## the gas-phase reaction [ZnCl(SMe)]2 → 2 ZnCl(SMe)
ωB97M-V//PBE0-D3(BJ) results
remark: not checked against measurements
dissociation enthalpy at 298 K: 126.6 kJ/mol
Gibbs free energy change of the reaction at 298 K and 1 bar: 73 kJ/mol
Gibbs free energy change of the reaction at 500 K and 1 bar: 34 kJ/mol
Gibbs free energy change of the reaction at 700 K and 1 bar: -5 kJ/mol

## gas-phase reaction [Cd(OtBu)2]2 → 2 Cd(OtBu)2
PBE0-D3(BJ) results
remark: not checked against measurements
dissociation enthalpy at 298 K: 157.4 kJ/mol
ΔrS(298 K, 1 bar): 207 J/(mol K)

## gas-phase reaction [InH3]2 → 2 InH3
PBE0-D3(BJ) results
remark: not checked against measurements
dissociation enthalpy at 298 K: 99.5 kJ/mol
ΔrS(298 K, 1 bar): 137 J/(mol K)

## gas-phase reaction [Mg(tBu)2]2 → 2 Mg(tBu)2
ωB97M-V//PBE0-D3(BJ) results
remark: not checked against measurements
dissociation enthalpy at 298 K: 115.9 kJ/mol
Gibbs free energy change of the reaction at 298 K and 1 bar: 54 kJ/mol
Gibbs free energy change of the reaction at 500 K and 1 bar: 12 kJ/mol
Gibbs free energy change of the reaction at 700 K and 1 bar: -29 kJ/mol

## gas-phase reaction [AlCl2(OtBu)]2 → 2 AlCl2(OtBu)
r²SCAN-D4//PBE0-D3(BJ) results
remark: not checked against measurements
dissociation enthalpy at 298 K: 310.7 kJ/mol

## the gas-phase reaction [Sc(NEtMe)3]2 → 2 Sc(NEtMe)3
ωB97M-V//PBE0-D3(BJ) results
remark: not checked against measurements
dissociation enthalpy at 298 K: 253.1 kJ/mol
Gibbs free energy change of the reaction at 298 K and 1 bar: 187 kJ/mol
Gibbs free energy change of the reaction at 500 K and 1 bar: 140 kJ/mol
Gibbs free energy change of the reaction at 700 K and 1 bar: 95 kJ/mol

## the gas-phase reaction [Al(NH2)3]2 → 2 Al(NH2)3
PBE0-D3(BJ) results
remark: not checked against measurements; a structure keeps a stray imaginary mode
dissociation enthalpy at 298 K: 218.9 kJ/mol
ΔrS(298 K, 1 bar): 178 J/(mol K)

## the gas-phase reaction [BPh3]2 → 2 BPh3
ωB97M-V//PBE0-D3(BJ) results
remark: not checked against measurements; the dimer is a loose pair
dissociation enthalpy at 298 K: 59.4 kJ/mol
Gibbs free energy change of the reaction at 298 K and 1 bar: 0.0 kJ/mol
Gibbs free energy change of the reaction at 500 K and 1 bar: -44 kJ/mol
Gibbs free energy change of the reaction at 700 K and 1 bar: -88 kJ/mol

## gas-phase reaction [Ag(OEt)]2 → 2 Ag(OEt)
CCSD(T)//PBE0-D3(BJ) results
remark: not checked against measurements
dissociation enthalpy at 298 K: 181.0 kJ/mol

## gas-phase reaction [LiF]2 → 2 LiF
ωB97M-V//PBE0-D3(BJ) results
dissociation enthalpy at 298 K: 250.4 kJ/mol
Gibbs free energy change of the reaction at 298 K and 1 bar: 209 kJ/mol
Gibbs free energy change of the reaction at 500 K and 1 bar: 181 kJ/mol
Gibbs free energy change of the reaction at 700 K and 1 bar: 153 kJ/mol

## the gas-phase reaction Ta2(CH3O)10 → 2 Ta(CH3O)5
rev-vdW-DF2//PBE0-D3(BJ) results
remark: not checked against measurements
enthalpy of dissociation at 298 K: 131.8 kJ/mol

## the gas-phase reaction [BaEt2]2 → 2 BaEt2
PBE0-D3(BJ) results
remark: not checked against measurements
dissociation enthalpy at 298 K: 196.6 kJ/mol
ΔrS(298 K, 1 bar): 211 J/(mol K)

## the gas-phase reaction [Sr(OiPr)2]2 → 2 Sr(OiPr)2
ωB97M-V//PBE0-D3(BJ) results
remark: not checked against measurements
dissociation enthalpy at 298 K: 257.4 kJ/mol
Gibbs free energy change of the reaction at 298 K and 1 bar: 188 kJ/mol
Gibbs free energy change of the reaction at 500 K and 1 bar: 138 kJ/mol
Gibbs free energy change of the reaction at 700 K and 1 bar: 89 kJ/mol

## gas-phase reaction [InF3]2 → 2 InF3
ωB97M-V//PBE0-D3(BJ) results
dissociation enthalpy at 298 K: 198.9 kJ/mol
Gibbs free energy change of the reaction at 298 K and 1 bar: 149 kJ/mol
Gibbs free energy change of the reaction at 500 K and 1 bar: 114 kJ/mol
Gibbs free energy change of the reaction at 700 K and 1 bar: 78 kJ/mol

## gas-phase reaction [InCl2(OtBu)]2 → 2 InCl2(OtBu)
PBE0-D3(BJ) results
remark: not checked against measurements
dissociation enthalpy at 298 K: 249.4 kJ/mol
ΔrS(298 K, 1 bar): 215 J/(mol K)

## gas-phase reaction [GaBr]2 → 2 GaBr
PBE0-D3(BJ) results
dissociation enthalpy at 298 K: 67.6 kJ/mol
ΔrS(298 K, 1 bar): 127 J/(mol K)